Simulation summary

Formula  Space group  Case  Functional  Result
Rh5TlAl4  P4/mmm  -  GGA-PBEsol  density of states N(E) averaged over approximately EF ± 0.2 eV 0.270 states/eV per atom; G_Hill 75.31 GPa; E_Hill 199.2 GPa; elastic constant C11 332.4 GPa; elastic constant C12 107.4 GPa; elastic constant C13 132.1 GPa
MnFe6Ge  No. 187  +2.4% uniaxial strain along [11-20]  SevenNet-0 (machine-learned potential)  energy relative to the unstrained structure -13.32 meV per atom; uniaxial stress (tension positive) 0.706 GPa
Mn2NiIn3  P4/mmm  -  SOGGA  density of states N(E) averaged over approximately EF ± 0.2 eV 0.651 states/eV per atom; spin polarisation near the Fermi level -12.54 %; largest on-site spin moment 3.009 μ_B; E_MAE (easy axis > 0) 0.136 meV per atom; magneto-crystalline anisotropy energy (MAE) per volume (positive values favour an easy axis) 1.376 MJ/m³; atomic orbital magnetic moment (most magnetic element) 0.018 μ_B
ScZrNi4Al2  P-6m2  -  GGA-PBEsol  bulk modulus K 146 GPa
AgYS2  No. 38  -  HSEsol  calculated band gap Eg 2.5 eV
B2PSb  No. 122  on the lattice of B2PAs  r²SCAN  bulk modulus K 226 GPa
SnPdTe3Se  P3m1  +0.75% biaxial strain in the (0001) plane  OFR2  density of states N(E) averaged over approximately EF ± 0.2 eV 0.418 states/eV per atom
MoCrSb4  No. 8  -1.2% biaxial strain in the (001) plane  PET-OMat-S (machine-learned potential)  energy relative to the unstrained structure 3.490 meV per atom; avg. in-plane stress (+ = tension) -2.363 GPa
TiFePt2  No. 139  -  PBEsol+SOC  magnetization M 0.6 μ_B/atom
Ta4InSnC2  No. 187  -  GGA-PBEsol  elastic constant C33 289.9 GPa; elastic constant C44 110.8 GPa; ν (Hill average) 0.282; longitudinal wave velocity of the polycrystalline aggregate 4.858 km s⁻¹; vt (polycrystal) 2.678 km s⁻¹; Debye temperature from elastic constants 357.6 K
Y2Au3Si  No. 25  +1.5% biaxial strain in the (100) plane  MACE-MPA-0 (machine-learned potential)  energy relative to the unstrained structure 5.918 meV per atom; avg. in-plane stress (+ = tension) 2.930 GPa
C28H15N5  No. 2  at 1 GPa  r2SCAN+D3(BJ)  calculated band gap Eg 0.0 eV